DFT results

Compound  Symmetry  Method  Remark  Result
La₃Au₃AsP₂H₃  R3, rhombohedral  DFT (PBEsol)  doubtful: the gap is so narrow that the bands may be inverted  hole mass (harmonic mean over directions) 0.100 m_e
calcite-type gallium borate  -  HSE06+BSE  -  reflectance at 589 nm 9.384 %; refractive index at 589 nm 1.883